crystal, symmetry, functional, remark, result
C8H6N2O2S4, P-1, PBEsol+D3(BJ), doubtful: it includes the strain energy of another functional's geometry, formation enthalpy -0.21 eV per atom
Al1 Ga1 N5 Sc1 Y2, Cm, HSE06, -, conduction-band effective mass 0.94 m_e
Mg2 S1 Se2 Te1 Zn2, Amm2, LDA, -, conduction-band effective mass 0.15 m_e
Pt4Au2Ag3, C2/m, PET-OMat-S (machine-learned potential), -, softest optical mode frequency at q = 0 (negative if unstable) 54.15 cm^-1